Simulation summary

lead zirconium oxide Pb₃Zr₂O₇ in I4/mmm by SevenNet-0 (machine-learned potential) → ΔH_f -2.2 eV per atom
tantalum tungsten molybdenum phosphide TaWMoP₃ in Cm by DFT (LDA) (remark: doubtful: it includes the strain energy of another functional's geometry) → ΔH_f -0.7 eV per atom
TiIrSi4 in Amm2 by rSCAN (remark: doubtful: it includes the strain energy of another functional's geometry) → ΔH_f -0.2 eV per atom
SnGeO2 in Cmc21 by DFT-PBE (remark: doubtful: it includes the strain energy of another functional's geometry) → ΔH_f -1.0 eV per atom
GaAl₅P₃As₃ in P3m1 by DFT-r2SCAN → ΔH_f -0.6 eV per atom
Sr2WTeO8 in I-4 by DFT-PBE (remark: doubtful: it includes the strain energy of another functional's geometry) → ΔH_f -2.2 eV per atom
ordered In₀.₅Ga₀.₅P₀.₅As₀.₅ in R3m by DFT-PBEsol → ΔH_f -0.3 eV per atom
PdIrGeSi in Pm by SevenNet-0 (machine-learned potential) → ΔH_f -0.6 eV per atom
tetragonal SiS2 in I-42d by r2SCAN+D3(BJ) → ΔH_f -0.8 eV per atom; vs expt.: SiS2 (Ibam): formation enthalpy = -250.6 kJ/mol (298 K)
iron cobalt boride Fe₅CoB₆ in Amm2 by WC (remark: doubtful: it includes the strain energy of another functional's geometry) → ΔH_f -0.4 eV per atom
AuSbSe2 in C2/m by MACE-MPA-0 (machine-learned potential) (remark: doubtful: it relaxed to a cell whose proportions differ from the given one's by over 8%) → ΔH_f -0.1 eV per atom
zirconium cobalt nickel silicide Zr₃Co₂Ni₂Si₅ in Pmm2 by DFT-PBE → ΔH_f -0.5 eV per atom
MgLu2O4 in I4/mmm by DFT-PBEsol (remark: doubtful: it includes the strain energy of another functional's geometry) → ΔH_f -3.1 eV per atom
ordered Ge₀.₂₅Si₀.₇₅ in P3m1 by DFT-PBE → ΔH_f 0.0 eV per atom
platinum palladium germanide Pt₃PdGe₄ in Pm by LAK (remark: doubtful: it includes the strain energy of another functional's geometry) → ΔH_f -0.4 eV per atom
magnesium copper tin hydride MgCuSn₂H₆ in Amm2 by MACE-MPA-0 (machine-learned potential) → ΔH_f 0.2 eV per atom
antiperovskite La₃InN by DFT-PBE → ΔH_f -0.9 eV per atom
tin magnesium oxide SnMgO₂ in P4mm by DFT-r2SCAN (remark: doubtful: it includes the strain energy of another functional's geometry) → ΔH_f -1.9 eV per atom
Al5Ga3 in C2/m by PET-OMAD-S (machine-learned potential) (remark: doubtful) → ΔH_f 0.0 eV per atom
Ti-V-Ga compound TiVGa₅ in Pmc2₁ by PW91 (remark: doubtful: it includes the strain energy of another functional's geometry) → ΔH_f -0.3 eV per atom
Hg4BeTe5 in Imm2 by DFT (LDA) → ΔH_f -0.2 eV per atom
silver gold iodide AgAuI₂ in P3m1 by DFT (LDA) (remark: doubtful: it includes the strain energy of another functional's geometry) → ΔH_f -0.3 eV per atom
rutile titanium(IV) oxide in P4₂/mnm by DFT-PBEsol (remark: doubtful: it includes the strain energy of another functional's geometry) → ΔH_f -3.1 eV per atom; vs expt.: formation enthalpy = -218 kcal/mol (rutile)
TaTi2C2Si in P3m1 by MACE-MPA-0 (machine-learned potential) → ΔH_f -0.8 eV per atom
La2Rh2Cd in P4/mbm by rSCAN (remark: doubtful: it includes the strain energy of another functional's geometry) → ΔH_f -0.7 eV per atom
ordered In₀.₅Ga₀.₂₅Al₀.₂₅P in Pm by revTPSS (remark: doubtful: it includes the strain energy of another functional's geometry) → ΔH_f -0.3 eV per atom
ordered Sc₀.₅Al₀.₅N in R3̄m by DFT-PBE → ΔH_f -1.5 eV per atom
lithium indium ditelluride in Fd3̄m by DFT-PBEsol → ΔH_f -0.5 eV per atom
Hg2ZnTe3 in P3m1 by MACE-MPA-0 (machine-learned potential) → ΔH_f -0.3 eV per atom
Rb₄NCl in C2/m by DFT-PBEsol → ΔH_f -0.3 eV per atom
niobium tungsten oxide NbW₃O₈ in P2/m by DFT-PBE → ΔH_f -2.0 eV per atom
titanium orthosilicate in I4̄ by MACE-MPA-0 (machine-learned potential) → ΔH_f -3.0 eV per atom